Calculated properties

At the r²SCAN+rVV10 level, a surface Si atom (bonded to 4 Ni and Si, and to C of the adsorbate; 0.2 Å above the adsorbate-free surface's top heavy atom) beside reacted ZnMe2 (split into CH3Zn (on Ni and Si) and CH3 (on Si)) on bare (010) surface of NiSi (space group Pnma, b < a and b < c) (θ = 0.89 nm⁻²) (remark: the thin slab distorts; the surface is metastable, as it has a lower form; other products may be lower) shows a length of the shortest silicon–nickel bond of 2.31 angstrom, a maximum Si–Ni bond length of 2.47 angstrom, a r(Si-Si) of 2.48 angstrom and a Si(surface)-C(adsorbate) bond distance of 1.89 angstrom.